At the WC level, HfCoZn (Cmcm, No. 63) (-0.75% uniaxial strain along [100]) shows a mean density of states in a window of roughly ±0.2 eV centred on EF of 0.536 states/eV per atom.

At the PBEsol level, MgAuIn (F-43m) shows a mean density of states in a window of roughly ±0.2 eV centred on EF of 0.389 states/eV per atom, a mean Fermi speed of 10.82 10⁵ m/s, a Hill-averaged shear modulus GH of 21.77 GPa, an E_VRH of 59.38 GPa, a single-crystal elastic constant C11 of 100.1 GPa and a single-crystal elastic constant C12 of 59.05 GPa.

According to WC, InBSb2 (P-4m2) (+0.8% uniaxial strain along [001]) has a mean density of states in a window of roughly ±0.2 eV centred on EF of 0.145 states/eV per atom.

According to LDA, PtPd (P6_3/mmc, No. 194) has a mean density of states in a window of roughly ±0.2 eV centred on EF of 1.819 states/eV per atom and a mean Fermi speed of 3.069 10⁵ m/s.

At the LDA level, Hf2CGe (R3m, No. 160) shows a mean density of states in a window of roughly ±0.2 eV centred on EF of 0.402 states/eV per atom and a mean Fermi speed of 5.737 10⁵ m/s.

According to TPSS, ZrTaNb2N4 (P3m1) has a mean density of states in a window of roughly ±0.2 eV centred on EF of 0.212 states/eV per atom.

At the r2SCAN+SOC level, Hf2PtPd (Amm2) shows a mean density of states in a window of roughly ±0.2 eV centred on EF of 0.517 states/eV per atom and a mean Fermi speed of 3.723 10⁵ m/s.

At the MS2 level, TiZn3 (P6_3/mmc, No. 194) (on the lattice of ZrZn3) shows a mean density of states in a window of roughly ±0.2 eV centred on EF of 0.579 states/eV per atom.

At the WC level, SrLaAg2Ga2 (P-3m1) (+1.2% uniaxial strain along [11-20]) shows a mean density of states in a window of roughly ±0.2 eV centred on EF of 0.931 states/eV per atom.

According to r2SCAN, β-ZrSi (Cmcm, No. 63) has a mean density of states in a window of roughly ±0.2 eV centred on EF of 0.266 states/eV per atom, a mean Fermi speed of 5.119 10⁵ m/s, a Hill-averaged shear modulus GH of 96.54 GPa, an E_VRH of 238.2 GPa, a νH of 0.234 and a polycrystalline longitudinal sound velocity of 7.029 km/s.

At the LDA level, Pt5ZnAl2 (Cmmm) shows a mean density of states in a window of roughly ±0.2 eV centred on EF of 0.167 states/eV per atom.

According to r2SCAN, ScTiCu4GeAl (P4/mmm) has a mean density of states in a window of roughly ±0.2 eV centred on EF of 0.333 states/eV per atom.

At the PBEsol level, NiAs-type ScTe (P6_3/mmc, No. 194) (+2% uniaxial strain along [1-100], other dimensions held) shows a mean density of states in a window of roughly ±0.2 eV centred on EF of 0.818 states/eV per atom.

According to vdW-DF3-opt2, 1T-TiSe2 (P-3m1) (+3.6% uniaxial strain along [11-20], other dimensions held) has a mean density of states in a window of roughly ±0.2 eV centred on EF of 0.308 states/eV per atom, a mean Fermi speed of 3.141 10⁵ m/s, a ΔE vs. the undeformed cell of 9.681 meV atom⁻¹ and a uniaxial stress σ (positive in tension) of 3.906 GPa.

According to PBEsol, SrSn5 (P6/mmm) has a mean density of states in a window of roughly ±0.2 eV centred on EF of 0.465 states/eV per atom, an unscreened plasma energy averaged over polarisation directions of 6.692 eV, a basal-plane Drude plasma energy ħω_p of 7.346 eV, an ωp ∥ c of 5.140 eV, a direction-averaged ρλ of 11.94 10⁻¹⁶ Ω m² and a (ρλ)_ab of 10.33 10⁻¹⁶ Ω m².

According to PBEsol+SOC, HfTaGaC (P-3m1, No. 164) has a mean density of states in a window of roughly ±0.2 eV centred on EF of 0.294 states/eV per atom.